DFT results

[r2SCAN] SrCuAs (P63/mmc, hexagonal), at 300 K: phonon frequency below which 50% of the heat is carried for a grain size of 100 nm = 76 cm^-1, phonon frequency below which 90% of the heat is carried for a grain size of 100 nm = 137 cm^-1
[r2SCAN+U] Mg2FeNbO6 (R3, rhombohedral), at 600 K: phonon frequency below which 50% of the heat is carried for a grain size of 100 nm = 95 cm^-1, phonon frequency below which 90% of the heat is carried for a grain size of 100 nm = 245 cm^-1
[r2SCAN] orthorhombic Pd2Sn, at 300 K: phonon frequency below which 50% of the heat is carried for a grain size of 100 nm = 53 cm^-1, phonon frequency below which 90% of the heat is carried for a grain size of 100 nm = 128 cm^-1
[r2SCAN+rVV10] YPSe3S (P-1, triclinic), at 300 K: phonon frequency below which 50% of the heat is carried for a grain size of 100 nm = 34 cm^-1, phonon frequency below which 90% of the heat is carried for a grain size of 100 nm = 161 cm^-1
[r2SCAN] SrMgGe (Pnma, orthorhombic), at 600 K: phonon frequency below which 50% of the heat is carried for a grain size of 100 nm = 62 cm^-1, phonon frequency below which 90% of the heat is carried for a grain size of 100 nm = 112 cm^-1
[r2SCAN] Bi2ScInO6 (R3, rhombohedral), at 300 K: phonon frequency below which 50% of the heat is carried for a grain size of 100 nm = 48 cm^-1, phonon frequency below which 90% of the heat is carried for a grain size of 100 nm = 173 cm^-1
[r2SCAN] alpha-lanthanum disulfide (P21/c, monoclinic), at 600 K: phonon frequency below which 50% of the heat is carried for a grain size of 100 nm = 64 cm^-1, phonon frequency below which 90% of the heat is carried for a grain size of 100 nm = 144 cm^-1
[r2SCAN] half-Heusler VRuSb (F-43m), at 600 K: phonon frequency below which 50% of the heat is carried for a grain size of 100 nm = 86 cm^-1, phonon frequency below which 90% of the heat is carried for a grain size of 100 nm = 210 cm^-1
[r2SCAN] Cu6TaVS8 (P-4m2, tetragonal), at 300 K: phonon frequency below which 50% of the heat is carried for a grain size of 100 nm = 49 cm^-1, phonon frequency below which 90% of the heat is carried for a grain size of 100 nm = 76 cm^-1
[r2SCAN] BaSiO3 (C2/c), at 300 K: phonon frequency below which 50% of the heat is carried for a grain size of 100 nm = 52 cm^-1, phonon frequency below which 90% of the heat is carried for a grain size of 100 nm = 151 cm^-1
[r2SCAN] KCrS2 (R-3m), at 300 K: phonon frequency below which 50% of the heat is carried for a grain size of 100 nm = 107 cm^-1, phonon frequency below which 90% of the heat is carried for a grain size of 100 nm = 224 cm^-1
[r2SCAN] weberite-type Sm3TaO7 (C2221, orthorhombic), at 300 K: phonon frequency below which 50% of the heat is carried for a grain size of 100 nm = 62 cm^-1, phonon frequency below which 90% of the heat is carried for a grain size of 100 nm = 204 cm^-1
[r2SCAN] Ca5VN5 (Pbcm, orthorhombic), at 300 K: phonon frequency below which 50% of the heat is carried for a grain size of 100 nm = 86 cm^-1, phonon frequency below which 90% of the heat is carried for a grain size of 100 nm = 244 cm^-1
[r2SCAN+rVV10] Ba2CaAl2As4 (C2/m, monoclinic), at 300 K: phonon frequency below which 50% of the heat is carried for a grain size of 100 nm = 61 cm^-1, phonon frequency below which 90% of the heat is carried for a grain size of 100 nm = 141 cm^-1
[r2SCAN] NaTiO(PO4) (P21/c), at 300 K: phonon frequency below which 50% of the heat is carried for a grain size of 100 nm = 141 cm^-1, phonon frequency below which 90% of the heat is carried for a grain size of 100 nm = 716 cm^-1
[r2SCAN+U] BaCo2(PO4)2 (R-3, rhombohedral), at 600 K: phonon frequency below which 50% of the heat is carried for a grain size of 100 nm = 85 cm^-1, phonon frequency below which 90% of the heat is carried for a grain size of 100 nm = 358 cm^-1